Mg2In5Ga2 [P-1] by DFT (r2SCAN) => width of hyperbolic range 0.00 eV, mean interband ε2 from 800 to 2500 nm 78
orthorhombic NiRhPt [Cmcm] by DFT (r2SCAN) => width of hyperbolic range 0.00 eV, mean interband ε2 from 800 to 2500 nm 62
rhombohedral Mg₃Ag₄ [R3̄] by DFT (r2SCAN) => width of hyperbolic range 0.00 eV, mean interband ε2 from 800 to 2500 nm 12
MgRu2Ge2 [P4/mbm] by DFT (r2SCAN) => width of hyperbolic range 0.00 eV, mean interband ε2 from 800 to 2500 nm 27
orthorhombic TiCu₆Zn₅ [Cmmm] by DFT (r2SCAN) => width of hyperbolic range 0.00 eV, mean interband ε2 from 800 to 2500 nm 44
orthorhombic LaY₅In₆ [Immm] by DFT (r2SCAN) => width of hyperbolic range 0.00 eV, mean interband ε2 from 800 to 2500 nm 33
Rh5PdSn3 [P63/mcm] by DFT (r2SCAN) => width of hyperbolic range 0.00 eV, mean interband ε2 from 800 to 2500 nm 37
tetragonal MgCuGe [I4/mmm] by DFT (r2SCAN) => width of hyperbolic range 0.00 eV, mean interband ε2 from 800 to 2500 nm 38